Computed values

Ta3Br6Cl2, 2D sheet
functional: DFT (PBEsol)
remark: doubtful: the average over energy may be far from the value at the Fermi level itself, and can even change the other way
average DOS within approximately ±0.4 eV of the Fermi level: 0.255 states/eV per atom

Ga3As2Sb (space group I-4m2, tetragonal), (100)-oriented surface, film thickness 8.2 Å
functional: PBE+D3(BJ)
ionization energy: 4.64 eV

Ag2P2Te3S3 (space group Cm)
functional: PET-OMat-S (machine-learned potential)
highest Γ-point phonon frequency of the simulation cell: 522.8 cm⁻¹

Mn2CoGaN (space group P4/mmm, tetragonal)
functional: DFT (PBEsol)
net magnetic moment μ: 0.53 Bohr magnetons per atom

alpha-quartz SiO2 (space group P3221, trigonal), (0001)-oriented surface, film thickness 9.1 Å
functional: MACE-MPA-0 (machine-learned potential)
E_surf: 2.20 J m-2
lab value: SiO2 (quartz, P3121): mean surface energy 0.78 J/m² (powder)

GaAlNAs (space group R3m, rhombohedral)
functional: PBE+D3
calculated VBM–CBM gap: 0.00 eV

HfZrAs2 (space group P-6m2, hexagonal), antimony replacing arsenic (Sb_As) (next to 3 Hf and 3 Zr), 6.25% Sb doping
functional: DFT (PBE)
average DOS within approximately ±0.4 eV of the Fermi level: 0.362 states/eV per atom

Fe3Co (space group Immm)
functional: DFT (PBEsol)
cell volume per atom: 11.0 Å³/atom

OsO3 (space group Pm-3m), Cl substituting for O, 1 in 24
functional: DFT-LDA
remark: doubtful
average DOS within approximately ±0.4 eV of the Fermi level: 0.437 states/eV per atom

InAlCO (space group P3m1, trigonal), (11-20)-oriented surface, film thickness 8.5 Å
functional: PBE+D3(BJ)
average DOS within approximately ±0.2 eV of the Fermi level: 0.150 states/eV per atom

Ta2Si (space group I4/mcm, tetragonal), neutral hydrogen interstitial (H_i), supercell of 24 atoms, under tantalum-rich conditions
functional: DFT (PBE)
remark: doubtful: it includes the strain energy of another functional's geometry
formation enthalpy: 0.11 eV

Fe4Ni (space group I4/mmm, tetragonal)
functional: EAM (force field)
incompressibility: 202 GPa
lab value: Fe0.8Ni0.2 (alloy, ε (hcp), P63/mmc): bulk modulus 171.8 GPa (high-pressure phase, extrapolated to zero pressure, diamond-anvil XRD)